Q: What does ωB97X-D3(BJ) give for the reactant-complex minimum on the gas-phase potential energy surface for the oxidative addition RuCl2(CO)2 + HCl → RuHCl3(CO)2 (spin multiplicity 1)?
A: The Cl-H internuclear distance for the bond broken in going from reactants to products is 1.31 angstrom, the MBO(Cl–H) for the bond broken during the reaction is 0.89, the Ru-Cl internuclear distance for the bond formed in going from reactants to products is 2.49 angstrom, the Mayer bond order of the Ru–Cl bond formed in the reaction is 0.42, the Ru-H internuclear distance for the bond formed in going from reactants to products is 2.74 angstrom and the Mayer bond order of the Ru–H bond formed in the reaction is 0.00.

Task: estimate the ωB97X-D3(BJ) result for gas-phase abstraction from SiH4 by atomic chlorine to form SiH3 and HCl.
Answer: length of the newly formed Cl–H bond in the second product 1.28 angstrom, Mayer bond order of the new Cl-H bond in the second product 0.99 and Hirshfeld charge on Cl in the second product -0.13 e

Q: What does ωB97X-D3(BJ) give for the activated complex through which HCl oxidatively adds to W(CO)5 in the gas phase to yield WHCl(CO)5 (singlet pathway)?
A: The length of the Cl-H bond being cleaved is 1.66 angstrom, the breaking-bond Cl-H MBO is 0.36, the d(W–Cl) of the forming bond is 2.57 angstrom, the forming-bond W-Cl Mayer BO is 0.59, the d(W–H) of the forming bond is 1.80 angstrom and the forming-bond W-H Mayer BO is 0.45.

Q: What does ωB97X-D3(BJ) give for the reactant-complex minimum on the gas-phase potential energy surface for the oxidative addition CoCl2 + HCl → CoHCl3 (2S + 1 = 4)?
A: The Cl-H internuclear distance for the bond broken in going from reactants to products is 1.29 angstrom, the MBO(Cl–H) for the bond broken during the reaction is 0.94, the Co-Cl internuclear distance for the bond formed in going from reactants to products is 2.50 angstrom, the Mayer bond order of the Co–Cl bond formed in the reaction is 0.34, the Co-H internuclear distance for the bond formed in going from reactants to products is 2.78 angstrom and the Mayer bond order of the Co–H bond formed in the reaction is 0.00.